Computed values

[HSE06 on r²SCAN geometries] amorphous In-Ga-Zn oxide (In:Ga:Zn = 1:1:4), O atom (bonded to 4 Zn at 1.98 to 2.00 Å), defect-free, quenched sample 4 (remark: such values missed their lab check; a learned potential made the glass; the sign means little, as η is near 1): C_Q(¹⁷O) = 1.81 MHz
[PBEsol (partly with r²SCAN force constants) + T-matrix and Boltzmann transport] rutile GeO2, arsenic substituting for germanium (AsGe), q = +1, defect density 1×10²⁰ cm⁻³, without phonon-carrier scattering, orientational average (remark: the same calculation in r2SCAN missed its lab check on dopants that give free carriers; the change in the bonds probably reaches beyond the atoms calculated): κ_lat at 300 K with the defects modeled as pure mass disorder = 44.9 W m-1 K-1
[transition-state theory with Eckart tunneling on PW6B95-D3(BJ)//ωB97X-D3(BJ)] gas-phase proton-transfer reaction AlH(CH3)2 + N2H4 → Al(NH2NH)(CH3)2 + H2 (remark: the same calculation in ωB97M-V missed its lab check on rates): decadic logarithm of the reaction rate constant in cm³ per molecule per second at 100 °C in the high-pressure limit = -14.7, decadic logarithm of the reaction rate constant in cm³ per molecule per second at 200 °C in the high-pressure limit = -14.6, decadic logarithm of the reaction rate constant in cm³ per molecule per second at 300 °C in the high-pressure limit = -14.4, decadic logarithm of the reaction rate constant in cm³ per molecule per second at 400 °C in the high-pressure limit = -14.3
[HSE06] alpha-quartz SiO2, nitrogen–phosphorus defect pair (NO–PSi), charge +1, spin 1/2, about C1 symmetry, nucleus: Si with 3 O at 1.60 Å and 1 N at 1.75 Å, 1.75 Å from the atom with the most spin (remark: the isotropic part lacks core polarization): ²⁹Si A-tensor principal component of least magnitude = 32.5 MHz, intermediate-magnitude principal value of the ²⁹Si hyperfine tensor = 32.8 MHz, largest-magnitude principal value of the ²⁹Si hyperfine tensor = 33.1 MHz
[r2SCAN] am-InGaZnO4, Ga atom (bonded to 4 O; 3.52 Å from the defect) at an O vacancy (charge +2; the missing O was bonded to 1 Ga and 3 Zn; nearest metals Zn at 2.1 Å, Zn at 2.1 Å, Ga at 2.1 Å, Zn at 2.3 Å and Ga at 3.1 Å) (remark: not checked against measurements; a learned potential made the glass; without the cell's charged background, about 0.2 eV higher per unit of positive charge; with the core hole its sign may differ): initial-state Ga 1s core-level shift (CLS) from the mean Ga binding energy in the defect-free film = -0.59 eV, initial-state Ga 1s core-level shift (CLS) from the same atom's binding energy in the pristine structure = 0.08 eV
[r²SCAN+rVV10//rev-vdW-DF2] reaction Ir(EtCp)* + O* → Ir(cyclo[C(CHCH3)CHCHCHCH])* + OH* on Ir(111) (remark: this method puts whole depositions too far uphill): reaction energy for separately adsorbed reactants and products = 0.33 eV
[ωB97M-V/SMD//B3LYP-D4] the first intermediate in the aqueous cleavage of the Ge-H bond of Ge(SiH3)F2-H (a cluster model of SiGe) by OH⁻, 3 further explicit waters, etchant at 1 mol/L, associative path; at this point: adduct: Ge–H(leaving group) Wiberg bond index = 0.90, intrinsic atomic orbital partial charge on the central germanium atom = 1.08 e, leaving-hydrogen IAO charge = -0.12 e, Wiberg bond index of the newly formed Ge–O bond = 0.69
[transition-state theory on rev-vdW-DF2//r²SCAN+rVV10] bare Mo(110), reaction MoO2Cl2 → MoO2Cl* + Cl* at a full inhibitor layer of trimethoxy(phenyl)silane (bound by SiPh(OMe)3 → SiC9H13O3* + ½ H2; 1.3 per nm²), 1.54 nm² cell, gas at 10 Pa (remark: not checked against measurements; an unconfirmed saddle; with estimated vibrations): Arrhenius activation energy of the reaction from the adsorbed state at 400 °C = 0.29 eV, common logarithm of the forward reaction rate coefficient (per second, from the adsorbed state) at 400 °C = 11.0, log10 of the backward rate constant (s⁻¹) at 400 °C = 8.2, base-10 logarithm of the per-site forward rate in s⁻¹ at 400 °C, assuming no reverse reaction = 4.2
[a collision-limit estimate on PBE0-D3(BJ)] gas-phase reaction ZnClBr → ZnBr + Cl (remark: not checked against measurements): upper bound on log10(k∞/s⁻¹) at 200 °C = -29.4, upper bound on log10(k∞/s⁻¹) at 300 °C = -21.4, upper bound on log10(k∞/s⁻¹) at 400 °C = -15.7
[transition-state theory on r²SCAN+rVV10] porous methylated silica glass (SiCOH) containing two CH3 groups per three Si (modeled by Si27C18O45H54), reaction Si-CH3 + H2 → Si-H + CH4 of one molecule with one Si-CH3 bond, a single typical 1.84 Å bond between the attacked Si (bound to 3 O, 1 C) and the leaving C (bound to 3 H, 1 Si, angles to the bond 111°, 111°, 112°) (remark: not checked against measurements; the glass is a bond-switching model; other bonds change too; no tunnelling or back reaction): decadic logarithm of the kinetic prefactor in s⁻¹ with the zero-point vibrational term at 25 °C = 8.3, log10 rate coefficient (s⁻¹, molecule already at the bond, 400 °C) = -13.8, log10 of the reaction rate per bond in s⁻¹ at 400 °C, in equilibrium with the gas at 1 bar = -15.9, decadic logarithm of the kinetic prefactor in s⁻¹ with the zero-point vibrational term at 400 °C = 8.4, log10 rate coefficient (s⁻¹, molecule already at the bond, 900 °C) = -4.5, log10 of the reaction rate per bond in s⁻¹ at 900 °C, in equilibrium with the gas at 1 bar = -6.3
[RPBE at r²SCAN's lattice] diamond cubic Si [Fd-3m], interstitial Mg, charge +2, Td symmetry: average Mg–Si bond length (4 bonds of the defect Mg, 64-site supercell, single k-point) = 2.507 Å
[PBEsol ΔSCF on r²SCAN geometries] monoclinic HfO2 [P2_1/c], copper substituting for hafnium (CuHf), charge -3, atom: Hf with 7 O at 1.95 to 2.32 Å, 3.4 Å from the defect (remark: such values missed their lab check, which had only other elements; the frozen core may make Hf's shifts 10 to 20% too large): change in hafnium 4f binding energy from its perfect-crystal value = -0.98 eV
[r²SCAN+rVV10] bare Cu(111), reaction [C6H5N]H* + RuO4 → [C6H5N]ORuO2(OH)* at a full inhibitor layer of aniline (bound by aniline → C6H6N* + ½ H2; 5.4 per nm²), less one molecule per cell,, 1.48 nm² cell: reacting H-O distance at the transition state = 1.47 Å, reacting C-O distance at the transition state = 1.81 Å, reacting C-H distance at the transition state = 1.18 Å
[optB88-vdW//rev-vdW-DF2] SiH3OC(CH3)(CHC(CH3)(O)) on the Si-terminated IrSi(011) surface (b < a < c) (remark: the same calculation in rev-vdW-DF2 missed its lab check on binding energies; a lower, chelated state may have been missed): ΔG_ads (harmonic approximation, 200 °C, 10 Pa) = -0.30 eV, ΔG_ads (harmonic approximation, 300 °C, 10 Pa) = 0.02 eV, ΔG_ads (harmonic approximation, 400 °C, 10 Pa) = 0.32 eV
[r2SCAN] Cl on O's site in amorphous Ga2O3, at an O site originally bonded to Ga at 1.79 Å, Ga at 1.86 Å, Ga at 1.98 Å (remark: a learned potential made the glass; not checked against measurements; one site in one model): V_O filling energy per ½Cl2 (charge 0 vacant, +1 occupied, εF at the CBM, negative if energy is released) = -0.28 eV, V_O filling energy per ½Cl2 (charge +2 vacant, +1 occupied, εF at the CBM, negative if energy is released) = -2.54 eV
[transition-state theory on r²SCAN+rVV10 with PBEsol's prefactor] a single Ru adatom at an A step (with a square microfacet), with Al in every third site of its edge, of Ru(0001) (remark: this method missed its lab check on barriers; the slab's magnetism may be an artefact; the added element's arrangement is assumed): terrace diffusion hop rate per path at 25 °C = 1900 s⁻¹, terrace diffusion hop rate per path at 100 °C = 140000 s⁻¹, terrace diffusion hop rate per path at 250 °C = 1.8e+07 s⁻¹, terrace diffusion hop rate per path at 400 °C = 2.7e+08 s⁻¹
[r²SCAN+rVV10] Zn-Nb co-doped wurtzite GaN with 8.33% Zn and 4.17% Nb on the cation sites, unstressed, disorder represented by a single Ga42Zn4Nb2N48 quasirandom cell (remark: not checked against measurements): static dielectric constant perpendicular to c at fixed strain = 10.24, static dielectric constant along c at fixed strain = 11.44
[ωB97X-D3(BJ)] gaseous SiHI⁻, doublet, anion of: iodosilylene: zero-point vibrational energy = 0.181 eV
[r²SCAN ΔSCF on r²SCAN+rVV10 geometries] bare α-Al2O3(0001), surface Al atom (bonded to 3 O, and to N of the adsorbate; 0.3 Å above the adsorbate-free surface's top heavy atom) beside intact adsorbed pyridine, coverage 0.73 per nm² (remark: its calibration, in a metal, may not carry over): Al 2p3/2 BE (vs. E_vac of the adsorbate-free surface, one-point calibration to experiment) = 78.16 eV
[LDA] monoclinic P21/c Hf0.5Zr0.5O2 with 6.25% cation-site Dy doping and 1.56% of O sites vacant for charge compensation, unstressed, disorder represented by a single Hf15Zr15Dy2O63 quasirandom cell (remark: not checked against measurements): energy relative to the polar orthorhombic Pca2_1 phase = -32.1 meV per formula unit
[RPBE//rev-vdW-DF2] Ti(NH3)Br3* → Ti(HBr)(NH2)Br2* on N/Ti-terminated TiN(100) (remark: further bonds break past the saddle): forward barrier Ea,fwd, referenced to the adsorbed reactant = 1.59 eV
[r2SCAN] substitutional Sn on the Cu sublattice at the (211) twin boundary in θ-CuAl2, solute swapped for a Cu atom 0.5 Å from the plane of the boundary, one per 0.74 nm² of boundary area (remark: not checked against measurements; a lower, rearranged form isn't counted): energy of the segregated solute minus that of the solute on a substitutional site in bulk CuAl2 = -0.31 eV
[r²SCAN+rVV10//rev-vdW-DF2] *CH2N → *HCN + *H on TaSi2(10-12) (Si-terminated) (remark: not checked against measurements; the surface itself rearranges): reaction energy for separately adsorbed reactants and products = 0.20 eV
[rev-vdW-DF2] RuF3 adsorption on Ru/Si-terminated CsCl-type RuSi(110) (remark: this method missed its lab check): adsorption energy ΔE_ads (exothermic negative) = -3.98 eV, formation energy with Ru(s), HF(g) and H2(g) as reference states = 0.46 eV